DFT results

r2SCAN+rVV10 predicts that a freestanding (001)-oriented monoclinic HfO2 (P21/c) thin film with a thickness of 6 cation layers (2×1 cell, bare faces, 2 samarium in place of hafnium and 1 oxygen vacancy per 53 Å² cell, dopants in the middle layers) (remark: not checked against measurements; the doped film is only metastable) has a Sm substitution energy, bixbyite-structure Sm2O3 consumed and monoclinic HfO2 produced of 0.863 eV per Sm and a magnitude of the change in the vacuum-level step ΔE_vac due to doping of 0.56 eV.
DFT-PBEsol predicts that Co/Rh(110) (single adatom) has a nearest-neighbour distance to Rh at the preferred adsorption site of 2.39 Å, a height above the topmost atom of the clean surface at the most stable adsorption site of 1.10 Å, a net atomic charge from Bader analysis at the most stable site of 0.26 e and an abs(μ_spin) on the adatom (Hirshfeld, lowest site) of 2.03 μB.
DFT (LDA) gives an SnS-type monolayer of SiGeTe2 (Si and Te above, Ge and Te below) (in a form with no polar shift, on its own relaxed lattice) (remark: not checked against measurements; the gap closes, so it's sensitive to the k-mesh) an energy relative to the polar phase of 21.21 meV per 4-atom cell.
r2SCAN on r2SCAN+rVV10 geometries gives an O atom (bonded to C, and to Hf of the surface; one of 3 alike) of intact adsorbed dicobalt hexacarbonyl tert-butylacetylene on hydroxylated monoclinic HfO2(-111) surface (2.3 terminal OH/nm², 2.3 bridging OH/nm²) (adsorption density 0.76 nm⁻²) a net Bader charge of the oxygen atom in the ground state of -1.20 e and a peak-to-peak variation of the initial-state oxygen 1s shift among like atoms of 0.19 eV.
transition-state theory on r2SCAN+rVV10 gives the reaction Si-C + CH3OH → Si-OCH3 + H-C of one molecule with one Si-C bond in a-SiOCN containing 11 at.% H (Si40O40N18C10H14 cell) (one representative site, d(Si–C) = 1.84 Å, attacked Si bound to 1 O + 3 C, leaving C to 2 H + 2 Si, ∠Si–C–X = 105°, 109°, 114°) (remark: not checked against measurements; the glass is a bond-switching model; no tunnelling or back reaction) a log10 of the pre-exponential factor in s⁻¹ at 25 °C, including the zero-point contribution of 12.4, a log₁₀ k (k in s⁻¹, from the reactant complex, 400 °C) of -14.4, a log10 of the rate in s⁻¹, normalized per bond, at the equilibrium gas loading for 1 bar and 400 °C of -16.4, a log10 of the pre-exponential factor in s⁻¹ at 400 °C, including the zero-point contribution of 11.4, a log₁₀ k (k in s⁻¹, from the reactant complex, 900 °C) of -3.7 and a log10 of the rate in s⁻¹, normalized per bond, at the equilibrium gas loading for 1 bar and 900 °C of -7.8.
BEEF-vdW on rescaled rev-vdW-DF2 geometries predicts that the Pd_Ni defect at a site 3.4 Å under the (100) surface of ferromagnetically ordered Ni (remark: the same calculation in rev-vdW-DF2 missed its lab check on pure metals) has a substitution energy of Pd for Ni relative to solid Pd and ferromagnetic bulk Ni of 0.26 eV and a segregation energy relative to the equivalent site 5.2 Å below the surface (negative if this site is favored) of -0.01 eV.
PBEsol on r2SCAN geometries gives a vanadium-on-Ti substitution in dititanium nitride (P42/mnm) (element-rich limits at μi = μi(pure element) or where a vacancy formation energy reaches zero, other compounds neglected) (remark: not checked against measurements) a solution energy of V under Ti-rich conditions, relative to bulk V of 0.64 eV and a solution energy of V under N-rich conditions, relative to bulk V of -1.56 eV.
DFT-r2SCAN predicts that S-doped Ge (Fd-3m, 3.4×10²⁰ cm⁻³, 0.781 at.% substitutional S) (neutral dopants on a regular lattice, r2SCAN cell of the dopant-free crystal, SOC off, L valley used for the CBM) (remark: not checked against measurements; the band edge that is followed isn't the host's outermost in this method; its carriers are neither clearly free nor bound) has a theoretical doping-induced band gap change between the host-like band edges of -0.026 eV.
ωB97M-V/SMD//B3LYP-D4 predicts that Ge–Ge bond rupture on OH⁻ attack in aqueous medium (germanium represented by the cluster GeH2(GeH3)–GeH3) (no added explicit water, 1 mol L⁻¹ etchant, associative reaction path) (remark: this method missed its lab check; with so few waters the separated reactants lie too high, so the etchant seems too reactive) has a complexation free energy at 25 °C (reactant complex minus separated reactants) of 18.3 kJ mol⁻¹, a Gibbs free energy change at 25 °C from the separated reactants to transition state 1 (Ge-O bond-forming step) of 43.8 kJ mol⁻¹, a ΔG for forming the first intermediate, an adduct, from the separate reactants at 25 °C of 37.8 kJ mol⁻¹, a G(TS2) − G(separated reactants) for the Ge–Ge bond-breaking step at 25 °C of 70.1 kJ mol⁻¹, a second-intermediate free energy referenced to the free reactants (bond broken, entering group bonded to the centre, 25 °C) of 25.8 kJ mol⁻¹ and a free energy of the third activated complex (H transfer) relative to the sum of the individual reactant free energies at 25 °C of 72.3 kJ mol⁻¹.
PBEsol ΔSCF on r2SCAN+rVV10 geometries predicts that a C atom (in C4H13N2Si; bonded to 3 H and N; 2.2 Å above the adsorbate-free surface's top heavy atom) of the adsorbed product of the step O-H* + SiH(NMe2)3 → O-SiH(NMe2)2* + HNMe2 on hydroxylated (001) surface of anatase TiO2 with 4.7 terminal OH groups per nm² (adsorption density 0.78 nm⁻²) (remark: not checked against measurements; the real surface's full reconstruction is left out; the product may have lower forms) has a ΔEB(C 1s) relative to gas-phase 3DMAS (C bound to 3 H and N) of -0.40 eV.
r2SCAN+rVV10 gives polar o-Hf0.5Zr0.5O2 with 6.25% of the cations replaced by Sn ((111) film, in-plane biaxial strain 0%, a single quasi-random Hf15Zr15Sn2O64 configuration) an avg. polar displacement of anions vs. ideal fluorite lattice sites of 0.280 Å.
harmonic transition-state theory on RPBE//rev-vdW-DF2 predicts that the reaction RuO(PhEt)* → Ru(PhEt)* + O* on Ru(10-11) (PhEt: ethylbenzene) (remark: an adsorbate's ring lies on the surface, and has nearly left its metal) has a log10 kf(200 °C) in s⁻¹ of 13.0, a log10 kf(300 °C) in s⁻¹ of 13.1 and a log10 kf(400 °C) in s⁻¹ of 13.1.
HSE06-D3(BJ)//r2SCAN+rVV10 predicts that the reaction La* + 3 Cl* + CH3SH(g) → La vacancy + LaCl2(SCH3)(g) + HCl(g) at a top La atom (originally bonded to 8 Cl) on LaCl3 (10-10) surface (1.96 nm^2 surface supercell) (remark: r2SCAN+rVV10 missed its lab check on which materials etch) has an overall reaction energy per removed atom of 5.94 eV.
r2SCAN+rVV10 gives a wurtzite Al0.67Sc0.33N(0001) film sandwiched between two Mo(110) electrodes under short-circuit boundary conditions (8 cation planes thick, ordered alloy with zigzag chains of the rarer cation, bcc Mo strained to fit the film, single domain, with Si in place of all the outermost cations at its top interface, polarized away from the top interface, at the interface that the polarization points toward) (remark: not checked against measurements; an interface reacted) an interplanar distance from the film's interfacial cation layer to the nearest electrode plane of 2.59 Å, a buckling of the interfacial electrode plane of 0.43 Å, a Bader charge summed over the near half of the electrode, per interface area of -3.22 e/nm², an average Bader charge of the film's outermost N atoms of -2.21 e and a maximum N–cation rumpling at the film's termination (positive for N outward) of -0.32 Å.
harmonic transition-state theory on RPBE//rev-vdW-DF2 gives the MoO2Br–Br bond-breaking step MoO2Br2* → MoO2Br* + Br* on Si-terminated t-MoSi2(112) with 6.5 CH3 nm⁻² preadsorbed (cell cross-section 1.24 nm^2) (remark: the layer has a lower arrangement that the search missed; the saddle has no imaginary mode on a rigid slab; the surface itself rearranges; the layer rearranges into a higher form than its reference, and a lower one may exist; may include a further rebuilding of the surface; may be too fast, as any rise to the separated fragments isn't counted) a log10 of the reactive sticking coefficient at 300 °C, neglecting site blocking by the layer of -21.5.
r2SCAN+rVV10 predicts that the reaction As-Se + H2 → As-H + H-Se of one molecule with one As-Se bond in As2Se3 glass (for cleavage of one 2.44 Å bond selected for a low transition-state energy, where the attacked As has 3 Se neighbors and the departing Se has 2 As neighbors, with an As–Se–As angle of 84°) (remark: a learned potential made the glass) has a ZPVE contribution to the reactant-complex energy (w.r.t. the infinitely separated molecule and glass) of 0.09 eV and a ZPE correction to the reaction energy (from the gas-phase molecule and pristine glass) of 0.13 eV.